First-principles data

Within DFT-PBEsol, Al substituting for Zn (next to 2 Ga and 1 Zn) in Hf2Zn3Ga [Pmm2] (1 in 18) is found to have a density of states within about 0.4 eV of the Fermi energy of 0.424 states/eV per atom.
Within r2SCAN+SOC, NbVP [P31m, No. 157] is found to have a density of states within about 0.4 eV of the Fermi energy of 0.610 states/eV per atom.
Within DFT-PBEsol, the point defect Fe_Co in Mg4Co [C2/c, No. 15] (1 in 6) is found to have a density of states within about 0.4 eV of the Fermi energy of 0.581 states/eV per atom, a spin polarization P close to the Fermi level of -33.49 %, a total spin magnetic moment of the cell of 6.42 Bohr magnetons and a largest on-site spin moment of 2.139 Bohr magnetons.
The point defect Mg_Ti in Ti6PdSb [Pm-3, No. 200] (8.33% Mg) was studied in DFT (r2SCAN), where its density of states within about 0.4 eV of the Fermi energy equals 1.056 states/eV per atom.
Within rVV10, the point defect Cd_Nb (site 3 of 3) in 4H-niobium(IV) selenide [P-6m2, No. 187] (1 in 12) is found to have a density of states within about 0.4 eV of the Fermi energy of 0.713 states/eV per atom.
The neutral point defect V_Cu in Co2Ni3Cu [P-3m1, No. 164] (36-atom cell) was studied in DFT-PBEsol, where its density of states within about 0.4 eV of the Fermi energy equals 1.258 states/eV per atom, its spin polarization P close to the Fermi level equals -61.99 %, its total spin magnetic moment of the cell equals 30.63 Bohr magnetons and its largest on-site spin moment equals 1.761 Bohr magnetons.
SrFeN2 [P21/c] was studied in DFT-PBEsol, where its density of states within about 0.4 eV of the Fermi energy equals 0.587 states/eV per atom, its arithmetic mean of the Voigt and Reuss shear moduli equals 30.80 GPa, its VRH Young's modulus equals 84.08 GPa, its νH equals 0.365, its longitudinal wave speed cL in a polycrystal equals 5.322 km/s and its vt (polycrystal) equals 2.454 km/s.
Vanadium replacing gallium in MnGa4 [R-3m, No. 166] (1 in 24) was studied in hybrid DFT (HSE06), where its density of states within about 0.4 eV of the Fermi energy equals 0.218 states/eV per atom, its spin polarization P close to the Fermi level equals -5.65 %, its total spin magnetic moment of the cell equals 2.631 Bohr magnetons and its largest on-site spin moment equals 2.649 Bohr magnetons.
Within DFT-PBEsol, CoCu3Au4In4 [P2/m, No. 10] is found to have a density of states within about 0.4 eV of the Fermi energy of 0.395 states/eV per atom and a mixing energy relative to CuAuIn and CoAuIn in the Imma structure of -13.41 meV atom⁻¹.
Within DFT (r2SCAN), Pt3B [P222_1, No. 17] is found to have a density of states within about 0.4 eV of the Fermi energy of 0.436 states/eV per atom.
The point defect Ru_Fe in MnFe2Ni2 [R-3m, No. 166] (1 in 14) was studied in r2SCAN+rVV10, where its density of states within about 0.4 eV of the Fermi energy equals 0.743 states/eV per atom, its spin polarization P close to the Fermi level equals -55.61 % and its largest on-site spin moment equals 3.691 Bohr magnetons.
Y5ScSb6 [C2/m] was studied in DFT (r2SCAN), where its density of states within about 0.4 eV of the Fermi energy equals 0.120 states/eV per atom.
FeZrF6 [Fm-3m, No. 225] was studied in DFT-PBEsol, where its density of states within about 0.4 eV of the Fermi energy equals 0.504 states/eV per atom, its spin polarization P close to the Fermi level equals -100 % and its largest on-site spin moment equals 3.562 Bohr magnetons.
Within hybrid DFT (HSE06), the neutral point defect Zn_Pt (7-fold site) in Ba3Pt4Zn7 [P-1, No. 2] (28-atom cell) is found to have a density of states within about 0.4 eV of the Fermi energy of 0.371 states/eV per atom.
Within DFT (r2SCAN), Mo substituting for Ti in Ti2Zn5Sn [Pbam] (1 in 8) is found to have a density of states within about 0.4 eV of the Fermi energy of 0.365 states/eV per atom.
Ti8N3O [C2/m, No. 12] was studied in DFT-PBEsol, where its density of states within about 0.4 eV of the Fermi energy equals 0.760 states/eV per atom.
Within hybrid DFT (HSE06), the neutral point defect V_Nb (site 1 of 4) in ordered Ta0.125Nb0.875P [Cmm2, No. 35] (32-atom cell) is found to have a density of states within about 0.4 eV of the Fermi energy of 0.306 states/eV per atom.
The neutral point defect V_Zn in LaAgZn2 [Fm-3m, No. 225] (32-atom cell) was studied in DFT (LDA), where its density of states within about 0.4 eV of the Fermi energy equals 0.510 states/eV per atom.
Within HISS, Cr substituting for Au in AuIn2 [Fm-3m] (1 in 8) is found to have a density of states within about 0.4 eV of the Fermi energy of 0.270 states/eV per atom, a spin polarization P close to the Fermi level of -2.35 %, a total spin magnetic moment of the cell of 4.477 Bohr magnetons and a largest on-site spin moment of 4.237 Bohr magnetons.
Within DFT-PBEsol, PtAu15 [P-6m2, No. 187] is found to have a density of states within about 0.4 eV of the Fermi energy of 0.331 states/eV per atom.
Within DFT (r2SCAN), Hf4Zr2C3N3 [Pmm2, No. 25] is found to have a density of states within about 0.4 eV of the Fermi energy of 0.236 states/eV per atom.
Within BEEF-vdW, the point defect Se_S in Zr2PS2 [R-3m, No. 166] (1 in 14) is found to have a density of states within about 0.4 eV of the Fermi energy of 0.346 states/eV per atom.
The point defect Sn_Ti in orthorhombic lanthanum titanium trioxide (1 in 8) was studied in r2SCAN+D3(BJ) (remark: doubtful: the cells may be in different spin or electronic states, so their differences needn't come from the stated change), where its density of states within about 0.4 eV of the Fermi energy equals 0.501 states/eV per atom.
The neutral point defect Al_i in ZrTa3Al2C2 [P3m1, No. 156] (32-atom cell) was studied in r2SCAN+SOC, where its density of states within about 0.4 eV of the Fermi energy equals 0.284 states/eV per atom.